First-principles data

Task: estimate the DFT (LDA) result for the (11-20) surface of Mg3ZnO4 (P3m1) (8.0 Å film).
Answer: ionization potential (IP) 5.64 eV

Q: What does DFT (LDA) give for a two-dimensional structure of NbSnPtSe5S (remark: doubtful)?
A: The density of states N(E) averaged over approximately EF ± 0.4 eV is 0.412 states/eV per atom.

Task: estimate the DFT-PBE result for tetragonal Ga2AlP3 (I-4m2) (remark: doubtful: it includes the strain energy of another functional's geometry).
Answer: formation energy -0.49 eV/atom

Task: estimate the DFT (r2SCAN) result for a two-dimensional structure of TaSn2S5Te.
Answer: density of states N(E) averaged over approximately EF ± 0.4 eV 0.213 states/eV per atom